First-principles data

According to SCAN, the lanthanum palladium silicide LaPd2Si in R-3m has an electronic density of states near the Fermi level (within about 0.2 eV) of 0.469 states/eV per atom and a Fermi-surface average of v_F of 6.194 10⁵ m/s.

According to PBE, HfTi2N3 in I4/mmm has an electronic density of states near the Fermi level (within about 0.2 eV) of 0.384 states/eV per atom.

At the PBE+D3(BJ) level, copper bismuthate in I4/mmm (remark: doubtful) shows an electronic density of states near the Fermi level (within about 0.2 eV) of 0.187 states/eV per atom.

According to TPSS, Au5Sn in R32 has an electronic density of states near the Fermi level (within about 0.2 eV) of 0.284 states/eV per atom.

At the PBE level, niobium phosphide in Pnma shows an electronic density of states near the Fermi level (within about 0.2 eV) of 0.378 states/eV per atom.

According to LDA, CrNbS2Se2 in P3m1 has an electronic density of states near the Fermi level (within about 0.2 eV) of 0.528 states/eV per atom.

At the PBEsol+SOC level, Ru5Pt3 intermetallic in P-6m2 (ε_biax = +0.8% in the (0001) plane) shows an electronic density of states near the Fermi level (within about 0.2 eV) of 1.127 states/eV per atom.

According to optB88-vdW, Cr2PtSe2Te4 in P3m1 has an electronic density of states near the Fermi level (within about 0.2 eV) of 0.416 states/eV per atom, a spin polarisation near the Fermi level of 37.84 % and a max. atomic spin moment m_s of 3.050 μB.

According to MS2, the titanium molybdenum nitride Ti3MoN2 in Imm2 (uniaxial [010] strain of -1.5%) has an electronic density of states near the Fermi level (within about 0.2 eV) of 0.647 states/eV per atom.

At the r2SCAN level, NaCl-type scandium bismuthide shows an electronic density of states near the Fermi level (within about 0.2 eV) of 0.153 states/eV per atom and a Fermi-surface average of v_F of 6.227 10⁵ m/s.

According to vdW-DF2, the cobalt nickel arsenide CoNiAs2 in P-3m1 (uniaxial [11-20] strain of -2.4%) has an electronic density of states near the Fermi level (within about 0.2 eV) of 0.846 states/eV per atom, a Fermi-surface average of v_F of 3.720 10⁵ m/s, an energy difference ΔE with respect to the unstrained lattice of 3.088 meV/atom and a σ (uniaxial, tension positive) of -2.554 GPa.

According to PBEsol, Zr4HfCN4 in R3m has an electronic density of states near the Fermi level (within about 0.2 eV) of 0.321 states/eV per atom.

At the r2SCAN level, the tantalum platinum selenide TaPtSe4 in P2/m shows an electronic density of states near the Fermi level (within about 0.2 eV) of 0.509 states/eV per atom.

At the r2SCAN level, TiFe intermetallic in Pm-3m (remark: doubtful) shows an electronic density of states near the Fermi level (within about 0.2 eV) of 0.202 states/eV per atom.

According to PBEsol, Si5Ge3Sn2 in R3m (P = 2 GPa) has an electronic density of states near the Fermi level (within about 0.2 eV) of 0.202 states/eV per atom.

According to r2SCAN, Ru3Rh intermetallic in P-6m2 (ε_biax = -1.5% in the (0001) plane) has an electronic density of states near the Fermi level (within about 0.2 eV) of 0.816 states/eV per atom, a Fermi-surface average of v_F of 5.701 10⁵ m/s, an energy difference ΔE with respect to the unstrained lattice of 12.40 meV/atom and a mean in-plane normal stress in the tension-positive convention of -10.58 GPa.